Calculated properties

We ran GGA-PBE on Al10P8SbAs (Pm) (on the lattice of Ga10P8SbAs) and found that its orientationally averaged effective hole mass (harmonic average) is 0.317 m_0.